Calculated properties

DFT (r2SCAN) run on In2La4Mg (space group R-3m) finished: principal EFG component V_zz at the Mg site = -0.23 ×10²¹ V/m², Mg-site field-gradient asymmetry parameter = 0.00, absolute value of eQV_zz/h at the magnesium nucleus = 1.11 MHz, highest ν_NQR(Mg) = 0.334 MHz, principal EFG component V_zz at the In site = -1.32 ×10²¹ V/m², In-site field-gradient asymmetry parameter = 0.00
r²SCAN+rVV10 run on CeClN (space group R-3m) finished: Ce 5d PDOS per atom integrated over occupied states = 1.8, occupied Ce 5d band centre relative to the VBM = -2.88 eV, Ce 4f PDOS per atom integrated over occupied states = 0.9, occupied Ce 4f band centre relative to the VBM = -1.23 eV, N 2p PDOS per atom integrated over occupied states = 3.7, occupied N 2p band centre relative to the VBM = -1.61 eV
r²SCAN+U run on AsCuNi2O6 (space group P1) finished: Néel temperature T_N = 109 K, T_ord (mean field) = 169 K, T_CW = 34 K, energy width of the spin-wave spectrum = 123 meV, spin-wave velocity along the fastest direction = 10 km s⁻¹, lowest magnon velocity = 7.3 km s⁻¹
DFT (r2SCAN) run on AgBa6Pt2Rh (space group R3) finished: ΔE_f = -0.47 eV per atom
r²SCAN+rVV10 run on Ba3SnTe4 (space group P4/mmm) finished: band gap pressure coefficient = -28.1 meV/GPa, calculated band gap volume deformation potential = 0.97 eV, calculated dE_g^dir/d ln V = 0.92 eV, bulk modulus under hydrostatic loading = 34.4 GPa
DFT (r2SCAN) run on TiW (space group P21/m) finished: Ti 3d PDOS per atom integrated over occupied states = 2.9, band center ε_3d − E_F of occupied Ti states = -1.30 eV, W 5d PDOS per atom integrated over occupied states = 5.1, band center ε_5d − E_F of occupied W states = -2.16 eV
r²SCAN+rVV10 run on C12H12CuN2O8 (space group P-1) finished: ΔE_f = -0.54 eV per atom
r²SCAN+U run on Br6CoCu4F (space group Cm) finished: maximum ρλ over the transport axes = 104 ×10⁻¹⁶ Ω m², transport spin polarization P_t = 100 %